Calculated properties

## α′-Ag3In (Pm-3m), (111) surface, 9.6 Å film
GGA-PBE results
remark: doubtful: it includes the strain energy of another functional's geometry
E_surf: 0.53 J/m²